Calculated properties

Crystal  Space group  System  Theory  Remark  Result
Sr2PoS  P4/mmm  -  PET-MAD-S 1.6 (machine-learned potential)  -  mean atomic volume 33.8 Å3/atom
Ir3Sc5  P63/mcm  -  LDA  -  near-Fermi-level density of states (DOS, window half-width ≈ 0.4 eV) 0.805 states/eV per atom
Li2KSb  Pmmn  -  GW (G0W0@r2SCAN)  -  computed Eg 1.92 eV
Zn3PtBa  I4mm  -  PET-OMAD-S (machine-learned potential)  -  elastic tensor component C44 28.44 GPa; Poisson's ratio νH in the Hill approximation 0.354; isotropic aggregate VP 3.219 km/s; isotropic aggregate VS 1.532 km/s; elastic-constant Debye temperature TD 186.8 K
Ga2Co3Fe  P4/mmm  (1 1 0) surface plane, 8.0 Å film  HSE  -  net spin moment 1.29 μB per atom
ordered Si0.75Ge0.25S  Cm  -  HSE06+D3(BJ)  -  CBM effective mass 0.28 m0
TiRh8  -  (110) film, about 11 Å thick ({100} on the underlying cubic axes), with Ru for the outermost Rh  HSE  -  near-Fermi-level density of states (DOS, window half-width ≈ 0.2 eV) 0.847 states/eV per atom
CuCsC2  P42/mmc  neutral point defect V_C, 32-atom cell  LDA  doubtful: differences from other cells or methods may come from unequal k-meshes, smearings or other settings  largest atomic spin magnetic moment 1.512 μB
CoPdAs6  C2/m  -  MACE-MPA-0 (machine-learned potential)  -  enthalpy of formation -0.25 eV per atom
Zr2Hf3C2N3  Cm  point defect B_C (next to 3 Hf and 3 Zr), 1 in 6  rev-vdW-DF2  -  near-Fermi-level density of states (DOS, window half-width ≈ 0.4 eV) 0.245 states/eV per atom
Au2YMg  P4/mmm  (1 1 0) surface plane, 7.2 Å film  HSE  doubtful: it includes the strain energy of another functional's geometry  surface energy σ 0.88 J/m²
VNi2Ga  P4/mmm  (110) surface, 7.4 Å film  GGA-PBEsol  -  work function Φ 4.62 eV
skutterudite Ru4LaAs12  -  -  GGA-PBEsol  -  near-Fermi-level density of states (DOS, window half-width ≈ 0.4 eV) 0.414 states/eV per atom
pseudo-hollandite Cr5TlS8  -  neutral point defect V_Cr (site 3 of 3), 28-atom cell  HSE  not the ground state; doubtful: the k-points may have missed a band edge, or a crossing of bands  computed HOMO-LUMO energy gap ΔEHL 0.190 eV
titanium trialuminide  I4/mmm  point defect La_Ti (site 2 of 2), 25% La  HSE  -  near-Fermi-level density of states (DOS, window half-width ≈ 0.4 eV) 0.327 states/eV per atom
ZrTi2VN4  R-3m  -  HSE  -  computed Eg 0.00 eV
Ti2Si2MoC5  R3m  neutral C vacancy (next to 1 Mo and 3 Si), 40-atom cell  r2SCAN+SOC  -  near-Fermi-level density of states (DOS, window half-width ≈ 0.4 eV) 0.292 states/eV per atom
Nb3S4  P63/m  point defect Te_S (6-fold site), 1 in 16  r²SCAN  -  near-Fermi-level density of states (DOS, window half-width ≈ 0.4 eV) 0.430 states/eV per atom
Fe5Co  P2/m  -  r²SCAN  -  bulk modulus B0 192 GPa
U2Co2Sn  P4/mbm  (100) surface, 10.8 Å film  LDA  doubtful: it includes the strain energy of another functional's geometry  surface energy σ 1.90 J/m²
AgGa2Al3  C2/m  (010) surface, 8.7 Å film  GGA-PBEsol  doubtful  near-Fermi-level density of states (DOS, window half-width ≈ 0.2 eV) 0.332 states/eV per atom
InFeMn2N  P4/mmm  neutral point defect V_In, 30-atom cell, from the pure elements  r²SCAN  -  defect formation energy 0.99 eV
Fe3As  Pm-3m  -  MACE-MPA-0 (machine-learned potential)  -  enthalpy of formation 0.01 eV per atom
Zn4Pd4Ba3  I-43m  -  MACE-MPA-0 (machine-learned potential)  -  lowest zone-center optical phonon frequency (negative if imaginary) 42.33 cm-1
orthorhombic copper metagermanate  -  point defect Mg_Cu, 25% Mg  r2SCAN+rVV10  not the ground state  net spin magnetization integrated over the cell 3 μB; largest atomic spin magnetic moment 0.695 μB
PdCoSi  P4/nmm  neutral point defect V_Si, 24-atom cell, from the pure elements  LDA  doubtful: it includes the strain energy of another functional's geometry  defect formation energy 4.16 eV
Mg2Rh5AlB2  P4/mbm  -  GGA-PBEsol  -  near-Fermi-level density of states (DOS, window half-width ≈ 0.4 eV) 0.282 states/eV per atom; G_Hill 104.0 GPa; modulus of elasticity (Hill average) 265.5 GPa; elastic tensor component C11 325.1 GPa; elastic tensor component C12 136.2 GPa; elastic tensor component C13 114.8 GPa
ordered Mg0.5Cd0.5S0.5Se0.5  P4/mmm  point defect Au_Mg, 1 in 8  HSE  -  substitution energy 4.16 eV
Nb4InC2Bi  P-6m2  -  r²SCAN  -  enthalpy of formation -0.41 eV per atom
ordered Ga0.25Al0.75P0.75As0.25  Amm2  neutral point defect Ga_As, 32-atom cell, from the pure elements  TM  doubtful: it includes the strain energy of another functional's geometry  defect formation energy 2.87 eV
RuNb7Ta  Imm2  -  PET-OMat-S (machine-learned potential)  -  G_Hill 39.19 GPa; modulus of elasticity (Hill average) 110.0 GPa; highest zone-center phonon frequency of the computed cell 216.6 cm-1; mixing enthalpy with respect to I4/mmm Ta8Ru and I4/mmm Nb8Ru 5.412 meV/atom; Poisson's ratio νH in the Hill approximation 0.403; isotropic aggregate VP 4.987 km/s
Sc2BiSe  R3m  (11-20) surface, 7.8 Å film  MS-PBEl  doubtful: it includes the strain energy of another functional's geometry  surface energy σ 0.77 J/m²